Within rev-vdW-DF2//r2SCAN+rVV10, MoO2Cl2 adsorbed on Cl(0.5 ML, fourfold hollow)/Cu(100) in a c(2×2) structure (1.01 nm² supercell) (remark: not checked against measurements) is found to have an E_ads of the molecule (negative = bound) of -0.34 eV.
Within r2SCAN+rVV10, tricarbonyl(trimethylenemethane)ruthenium adsorbed on a full inhibitor layer of acetylacetone (enol) (bound by Hacac + OH* → C5H7O2* + H2O; 2.5 per nm²), less one molecule per cell, on disordered RuO2 layer on Ru(0001), with 3.8 OH per nm² (a model of ruthenium's native oxide) (1.57 nm² supercell) (remark: one patch of a glass that a learned potential made) is found to have a minimum C(molecule)–H(surface) distance of 2.35 Å and a total Bader charge of the adsorbed molecule of 0.01 e.
H2 adsorbed on TiN(111), with a full layer of O in the places of the next N, and H on one O in three, carrying the product of O-H* + Ru(tmm)(CO)3 → O-Ru(CO)3(tmm·H)* (0.93 nm² supercell, gas pressure 10 Pa) was studied in transition-state theory on optB88-vdW//r2SCAN+rVV10 (remark: not checked against measurements; the precursor's own reaction is doubtful; the reference surface relaxed to a lower form), where its base-10 logarithm of the equilibrium fractional coverage of the intact adsorbate at 250 °C, without reactions equals -7.6.
Within transition-state theory on rev-vdW-DF2//r2SCAN+rVV10, the reaction Ru(EtCp)2 → C14H17Ru* + H* (by C-H scission, on the surface's metal atoms; Ru(EtCp)2 = bis(ethylcyclopentadienyl)ruthenium) at a full inhibitor layer of (dimethylamino)trimethylsilane (bound by SiMe3(NMe2) → SiC5H14N* + ½ H2; 2.0 per nm²), less one molecule per cell, on bare tetragonal W2N(001), of the β-Mo2N type (1.46 nm² cell, gas at 10 Pa) (remark: not checked against measurements; an unconfirmed saddle; assumes that the H is carried off; its electronic state is in doubt; the slab has a lower form; with estimated vibrations) is found to have a log₁₀ of the net reaction rate per surface site (s⁻¹) at 150 °C, side reactions ignored of 3.2, a log₁₀ of the net reaction rate per surface site (s⁻¹) at 250 °C, side reactions ignored of 2.1 and a log₁₀ of the net reaction rate per surface site (s⁻¹) at 350 °C, side reactions ignored of 1.4.
Within transition-state theory on optB88-vdW//r2SCAN+rVV10, the reaction O-[C3H7Cl2Si]* + HfCl4 → O-HfCl3* + [C3H7Cl2Si]Cl* at a full inhibitor layer of trichloro(propyl)silane (bound by Si(nPr)Cl3 + H* → SiC3H7Cl2* + HCl; 2.5 per nm²), less one molecule per cell, on amorphous HfO2 with 6.7 OH per nm² (1.19 nm² cell, gas at 10 Pa) (remark: not checked against measurements; an unconfirmed saddle; one patch of a glass that a learned potential made; the product can fall back, so it assumes a further step that takes 1 s; with estimated vibrations) is found to have a log₁₀ of the net reaction rate per surface site (s⁻¹) at 150 °C, side reactions ignored of -14.4, a log₁₀ of the net reaction rate per surface site (s⁻¹) at 250 °C, side reactions ignored of -11.6 and a log₁₀ of the net reaction rate per surface site (s⁻¹) at 350 °C, side reactions ignored of -10.0.
The reaction Hf(NMe2)4 → C8H23HfN4* + H* (by C-H scission, on the surface's metal atoms; Hf(NMe2)4 = tetrakis(dimethylamido)hafnium) at a full inhibitor layer of aniline (bound by aniline → C6H6N* + ½ H2; 3.5 per nm²), less one molecule per cell, on tungsten (110) surface with an ordered (2×1) oxygen adlayer in three-fold hollows at half-monolayer coverage (1.70 nm² supercell, gas pressure 10 Pa) was studied in transition-state theory on rev-vdW-DF2//r2SCAN+rVV10 (remark: not checked against measurements; with estimated vibrations), where its E_a(from adsorbed state, 250 °C) in the Arrhenius rate law equals 0.46 eV, its log10 of the surface reaction rate constant relative to the adsorbed state, k in s⁻¹, T = 250 °C equals 3.6 and its log10 of the reaction probability per surface collision at 250 °C equals -7.9.
Within r2SCAN+rVV10, the reaction Ru(EtCp)* + H2 → RuH(EtCp)* + H* (with that H on an atom that held the fragment) on hydroxylated monoclinic ZrO2(-111), with 4.5 bridging OH per nm², carrying the product of O-H* + Ru(EtCp)(dmpd) → O-Ru(EtCp)* + Hdmpd (1.33 nm² supercell) (remark: not checked against measurements; a barrierless path may exist; the reference surface relaxed to a lower form; the surface rearranged as it relaxed) is found to have a transition-state energy relative to the separated reactants of 0.30 eV and a largest on-path barrier, referenced to a local minimum along the path of 0.66 eV.
The reaction MoCl5 → MoCl4* + Cl* at a full inhibitor layer of aniline (bound by aniline → C6H6N* + H*; 3.6 per nm²) on CoSi2(111) (bare, Si-Co-Si termination) (1.10 nm² supercell, gas pressure 10 Pa) was studied in transition-state theory on rev-vdW-DF2//r2SCAN+rVV10 (remark: not checked against measurements; an unconfirmed saddle; the adsorbed precursor is ionized, so this holds only at about one per cell; with estimated vibrations), where its E_a(from adsorbed state, 400 °C) in the Arrhenius rate law equals 0.53 eV, its log10 of the surface reaction rate constant relative to the adsorbed state, k in s⁻¹, T = 400 °C equals 7.3 and its base-10 logarithm of the per-site forward rate in s⁻¹ at 400 °C, assuming no reverse reaction equals 0.7.
Within r2SCAN+rVV10, the reaction MoCl5 → MoCl4* + Cl* at a full inhibitor layer of FC6H4NH2 (bound by FC6H4NH2 → C6H5NF* + ½ H2; 2.6 per nm²), less one molecule per cell, on Mo (110), bare (1.54 nm² supercell) is found to have a Bader partial charge on the reacting Cl atom in the transition-state structure of -0.62 e.
The reaction HfCp2Me2 → Hf(C5H5)Me2* + C5H5* (HfCp2Me2 = bis(cyclopentadienyl)dimethylhafnium) at a full inhibitor layer of acetic acid (bound by AcOH → C2H3O2* + ½ H2; 7.6 per nm²), less one molecule per cell, on Ru (0001), bare (1.57 nm² supercell, gas pressure 10 Pa) was studied in transition-state theory on optB88-vdW//r2SCAN+rVV10 (remark: not checked against measurements; a surface atom is drawn up, over an unknown barrier; from a constrained structure, not a true saddle; its electronic state is in doubt; the final products' energy is unknown; with estimated vibrations), where its log₁₀ of the net reaction rate per surface site (s⁻¹) at 150 °C, side reactions ignored equals -65.7, its log₁₀ of the net reaction rate per surface site (s⁻¹) at 250 °C, side reactions ignored equals -53.8 and its log₁₀ of the net reaction rate per surface site (s⁻¹) at 350 °C, side reactions ignored equals -45.7.
Within transition-state theory on HSE06-D3(BJ)//r2SCAN+rVV10, the reaction O-H* + Ru(EtCp)2 → O-Ru(EtCp)* + EtCpH (Ru(EtCp)2 = bis(ethylcyclopentadienyl)ruthenium) at a full inhibitor layer of benzotriazole (bound by benzotriazole + OH* → C6H4N3* + H2O; 2.1 per nm²), less one molecule per cell, on a-SiO2 slab with 4.1 surface OH per nm² (1.45 nm² supercell, gas pressure 10 Pa) (remark: not checked against measurements; one patch of a glass that a learned potential made; the reference layer relaxed to a lower form; the slab has a lower form; with estimated vibrations) is found to have a log10 k in s⁻¹ for the product desorption step at 250 °C of 6.3 and a log10 of the reaction probability per surface collision at 250 °C of -15.3.
The reaction MoCl5 → MoCl4* + Cl* at a full inhibitor layer of butylphosphonic acid (bound by BuPO3H2 + OH* → PC4H10O3* + H2O; 3.4 per nm²), less one molecule per cell, on amorphous MoO3 with 4.1 OH/nm² (model of the native oxide on Mo) (1.46 nm² supercell) was studied in optB88-vdW//r2SCAN+rVV10 (remark: not checked against measurements; a product has no bond to the surface, and might desorb; a surface atom is drawn up, over an unknown barrier; its electronic state is in doubt; may be too low, as electrons probably enter the slab's coarsely sampled conduction band; one patch of a glass that a learned potential made; the reference layer relaxed to a lower form), where its reaction energy to the adsorbed products, relative to the separated reactants equals -0.80 eV.
Within transition-state theory on rev-vdW-DF2//r2SCAN+rVV10, the reaction Ru(acac)2(CO)2 → Ru(acac)(CO)2* + acac* (Ru(acac)2(CO)2 = bis(acetylacetonato)dicarbonylruthenium) on wurtzite-structure (B4) CoO(0001) with 5.7 bridging OH per nm², standing in for the native oxide of cobalt (1.40 nm² supercell, gas pressure 10 Pa) (remark: this method missed its lab check on sticking probabilities; a lower path may exist; a lower, reacted state exists; the product can fall back, so it assumes a further step that takes 1 s; this method nearly closes the oxide's gap) is found to have a log₁₀ of the net reaction rate per surface site (s⁻¹) at 150 °C, side reactions ignored of -10.2, a log₁₀ of the net reaction rate per surface site (s⁻¹) at 250 °C, side reactions ignored of -8.9, a log₁₀ of the net reaction rate per surface site (s⁻¹) at 350 °C, side reactions ignored of -8.6 and a log₁₀ of the net reaction rate per surface site (s⁻¹) at 450 °C, side reactions ignored of -9.6.
Within rev-vdW-DF2//r2SCAN+rVV10, the reaction O-H* + MoCl5 → O-MoCl4* + HCl at a full inhibitor layer of trimethoxy(phenyl)silane (bound by SiPh(OMe)3 + H* → SiC8H11O2* + CH4O; 1.8 per nm²), less one molecule per cell, on a-Al2O3 slab with 7.2 surface OH per nm² (1.11 nm² supercell) (remark: not checked against measurements; one patch of a glass that a learned potential made; the slab has a lower form) is found to have a transition-state energy relative to the separated reactants of -0.80 eV, an activation barrier relative to the adsorbed state of 0.65 eV, a shift of the transition-state energy by the inhibitor, inhibited less uninhibited surface, each at its best site of 0.21 eV, a reaction energy to the adsorbed products, relative to the separated reactants of -1.60 eV and a reaction energy between isolated reactants and isolated products of -1.30 eV.
The initial uptake of SiH3Cl with no inhibitor on H-terminated Si0.5Ge0.5(100)(2×1) (one H per dimer atom) vs. amorphous SiO2 with 4.1 OH/nm² (precursor partial pressure 10 Pa) was studied in transition-state theory on optB88-vdW//r2SCAN+rVV10 (no better than guessing on published processes) (remark: r2SCAN+rVV10 missed its lab check on sticking probabilities; first steps on ideal surfaces, not a film's selectivity; one patch of a glass that a learned potential made; the slab has a lower form; this approach missed its lab check on selectivity), where its log₁₀ of the ratio of uptake rates, H-terminated SiGe to SiO2, at 400 °C equals -4.2, its log₁₀ of the ratio of uptake rates, H-terminated SiGe to SiO2, at 500 °C equals -3.5 and its log₁₀ of the ratio of uptake rates, H-terminated SiGe to SiO2, at 600 °C equals -2.9.
Within transition-state theory on r2SCAN+rVV10, the reaction Hf(NMe2)4 → C8H23HfN4* + H* (by C-H scission; Hf(NMe2)4 = tetrakis(dimethylamido)hafnium) at a full inhibitor layer of butanal (bound by butanal → C4H7O* + ½ H2; 6.1 per nm²), less one molecule per cell, on Co (0001), bare (1.47 nm² supercell, gas pressure 10 Pa) (remark: not checked against measurements; a product has no bond to the surface, and might desorb; an unconfirmed saddle; the inhibitors move aside, over an unknown barrier; the reference layer relaxed to a lower form; with estimated vibrations) is found to have a common logarithm of the rate coefficient for the reverse process (per second) at 250 °C of 7.3.